Compound & Space group & System & Theory & Remark & Result \\
\hline
CoPtSn4 & P4/mmm & - & DFT (PBE) & - & electronic DOS in a window of about ±0.2 eV centered on the Fermi energy 0.340 states/eV per atom \\
Fe$_3$NiB$_2$ & Fmm2, No. 42 & - & WC & - & electronic DOS in a window of about ±0.2 eV centered on the Fermi energy 0.882 states/eV per atom; spin polarisation in the vicinity of the Fermi level -16.70 %; largest on-site spin moment 1.777 Bohr magnetons \\
Cr$_4$GaAlC$_2$ & P$\bar{6}$m2, No. 187 & under biaxial strain of +1% in the (0001) plane, other dimensions fixed & rSCAN & - & electronic DOS in a window of about ±0.2 eV centered on the Fermi energy 0.790 states/eV per atom \\
Pt$_2$Ni$_2$GeSi$_3$ & Pm, No. 6 & - & SCAN & - & electronic DOS in a window of about ±0.2 eV centered on the Fermi energy 0.320 states/eV per atom \\
TiMoS4 & P-6m2 & - & r2SCAN+D3(BJ) & doubtful & electronic DOS in a window of about ±0.2 eV centered on the Fermi energy 0.147 states/eV per atom \\
La$_2$FeAlO$_6$ & P4/mmm, No. 123 & - & DFT (PBEsol) & - & electronic DOS in a window of about ±0.2 eV centered on the Fermi energy 0.256 states/eV per atom; spin polarisation in the vicinity of the Fermi level -57.87 % \\
HfWN$_2$ & P3m1, No. 156 & - & DFT (PBE) & - & electronic DOS in a window of about ±0.2 eV centered on the Fermi energy 0.254 states/eV per atom; average band velocity magnitude at E$_F$ 2.302 10⁵ m/s \\
La$_2$RuAlO$_6$ & P4/mmm, No. 123 & - & DFT (PBE) & - & electronic DOS in a window of about ±0.2 eV centered on the Fermi energy 0.287 states/eV per atom; spin polarisation in the vicinity of the Fermi level -31.30 %; largest on-site spin moment 0.568 Bohr magnetons \\
La2CoMnO6 & Fm-3m & - & AM05 & doubtful & electronic DOS in a window of about ±0.2 eV centered on the Fermi energy 0.204 states/eV per atom; spin polarisation in the vicinity of the Fermi level 8.57 % \\
Cr$_3$Ga & Pm$\bar{3}$n, No. 223 & - & DFT (PBE) & - & electronic DOS in a window of about ±0.2 eV centered on the Fermi energy 0.700 states/eV per atom \\
ZnSiN$_2$ (zinc silicon nitride) & P$\bar{6}$m2, No. 187 & at a pressure of 1.5 GPa & PBE+D3(BJ) & - & electronic DOS in a window of about ±0.2 eV centered on the Fermi energy 0.268 states/eV per atom; average band velocity magnitude at E$_F$ 5.062 10⁵ m/s \\
CdZnO$_2$ & P4/mmm, No. 123 & - & r2SCAN+rVV10 & - & electronic DOS in a window of about ±0.2 eV centered on the Fermi energy 0.064 states/eV per atom \\